DFT results

Within an optimally tuned hybrid with spin-orbit coupling, CsHgCl3 (cesium mercury chloride) [#154] is found to have a calculated band gap of 3.6 eV.

Li2BaSnSe4 (lithium barium tin selenide) [#121] was studied in r2SCAN+rVV10, where its volume equals 27 Å³ per atom.

CsInF3 (cesium indium fluoride) [#225] was studied in r2SCAN+rVV10, where its bulk modulus equals 41 GPa.

RbAgS (rubidium silver sulfide) [#63] was studied in r2SCAN+rVV10, where its change of the mean refractive index with pressure equals 36.16 10⁻³ per GPa, its largest stress-optic coefficient equals 35.6 per TPa, its largest acousto-optic figure of merit for longitudinal sound equals 42.87 10⁻¹⁵ s³/kg and its largest Brillouin figure n⁷p²/ρv equals 632.5 10⁻⁹ m² s/kg.